Calculated properties

r2SCAN+D3(BJ) gives a 2D sheet of HfTiS2Se2 in C2/m (2 layers) a cleavage energy Ecl of 0.39 J m⁻².